Zr2TiPdNi3As4 [P1], neutral As vacancy (9-fold site), 33-atom cell, from the pure elements / DFT (PBEsol) / formation enthalpy: 3.37 eV
scandium aluminum oxide Sc3AlO6 [C2/m], neutral vacant Sc site (6-fold site), 40-atom supercell, elemental reference states / hybrid DFT (HSE06) (remark: doubtful: it includes the strain energy of another functional's geometry) / formation enthalpy: 13.21 eV
La2Pt3Zn2 [P21/m], neutral La vacancy (12-fold site), 28-atom cell, from the pure elements / DFT (PBEsol) / formation enthalpy: 3.51 eV
Au2GeSb [R-3m], neutral Ge-on-Sb antisite, 28-atom cell, from the pure elements / MS-PBEl (remark: doubtful: it includes the strain energy of another functional's geometry) / formation enthalpy: 0.44 eV
Mg6Ga5Al intermetallic [Immm], neutral vacant Mg site (next to 2 Al, 6 Ga and 4 Mg), 36-atom supercell, elemental reference states / hybrid DFT (HSE06) (remark: doubtful: it includes the strain energy of another functional's geometry) / formation enthalpy: 0.63 eV
MgV2O2F8, neutral vacant vanadium site in a sheet, 26-atom supercell, elemental reference states / SOGGA (remark: doubtful: it includes the strain energy of another functional's geometry) / formation enthalpy: 15.03 eV
IrCu2Al3 [P4/mmm], neutral Ir-on-Cu antisite, 24-atom cell, from the pure elements / PET-OMat-S (machine-learned potential) / formation enthalpy: -1.63 eV
yttrium scandium nitride YScN2 [R-3m], neutral vacant N site, 28-atom supercell, elemental reference states / DFT (PBEsol) / formation enthalpy: 3.25 eV
LaRhGa5 intermetallic [P4/mmm], neutral La interstitial, 28-atom supercell, elemental reference states / MACE-MPA-0 (machine-learned potential) / formation enthalpy: -1.61 eV
indium gallium aluminum phosphide In2GaAl3P6 [C2], neutral vacant P site (next to 2 Al and 2 In), 36-atom supercell, elemental reference states / DFT (r2SCAN) / formation enthalpy: 3.29 eV
scandium platinum phosphide ScPt5P [P4/mmm], neutral vacant Pt site (12-fold site), 28-atom supercell, elemental reference states / BEEF-vdW / formation enthalpy: 1.70 eV
silver nickel telluride AgNi5Te8 [I-4m2], neutral vacant Te site (next to 1 Ag and 3 Ni), 28-atom supercell, elemental reference states / r2SCAN+SOC (remark: doubtful: it includes the strain energy of another functional's geometry) / formation enthalpy: 0.72 eV
ordered Ta0.5Nb0.5WCo6 [Pmm2], neutral vacant Co site (site 2 of 8), 32-atom supercell, elemental reference states / DFT (r2SCAN) / formation enthalpy: 1.88 eV
sodium neptunium oxide Na5NpO6 [C2/m], neutral vacant Na site (site 2 of 3), 36-atom supercell, elemental reference states / DFT (r2SCAN) / formation enthalpy: 4.31 eV
ordered Mg0.5Zn0.5O [C222], neutral vacant O site (site 1 of 2), 24-atom supercell, elemental reference states / MACE-MPA-0 (machine-learned potential) / formation enthalpy: 5.31 eV
Zn2Al3 intermetallic [P-3m1], neutral Zn antisite on the Al site (next to 6 Al and 6 Zn), Al-rich limit, 35-atom supercell / DFT (PBEsol) / formation enthalpy: -0.03 eV
ordered Cd0.8Hg0.2S0.2Se0.8 [Imm2], neutral vacant Se site (site 3 of 4), 30-atom supercell, elemental reference states / r2SCAN+rVV10 / formation enthalpy: 2.91 eV
CaAg6Al6 intermetallic [C2/m], neutral vacant Al site (site 2 of 2), 26-atom supercell, elemental reference states / r2SCAN+SOC (remark: doubtful: it includes the strain energy of another functional's geometry) / formation enthalpy: 0.59 eV
tungsten rhodium boride W3RhB3 [Cmcm], neutral vacant W site (15-fold site), 42-atom supercell, elemental reference states / DFT (PBEsol) / formation enthalpy: 2.85 eV
nickel phosphide Ni12P5 [P-1], neutral vacant Ni site (12-fold site), P-rich limit, 34-atom supercell / SevenNet-0 (machine-learned potential) / formation enthalpy: -0.08 eV
strontium palladium antimonide Sr3Pd4Sb4 [Pmmm], neutral vacant Sr site (12-fold site), 33-atom supercell, elemental reference states / r2SCAN+SOC (remark: doubtful: it includes the strain energy of another functional's geometry) / formation enthalpy: 3.88 eV
lead tin selenide PbSn5Se6 [C2/m], neutral interstitial F atom, 36-atom supercell, elemental reference states / DFT (LDA) / formation enthalpy: -2.46 eV
Ca6MgGa intermetallic [I4/mmm], neutral Ca interstitial, 32-atom supercell, elemental reference states / hybrid DFT (HSE06) (remark: doubtful: it includes the strain energy of another functional's geometry) / formation enthalpy: 1.34 eV
barium ruthenium copper oxide Ba3RuCu2O9 [P-3m1], neutral vacant Cu site, 30-atom supercell, elemental reference states / WC (remark: doubtful: it includes the strain energy of another functional's geometry) / formation enthalpy: 2.98 eV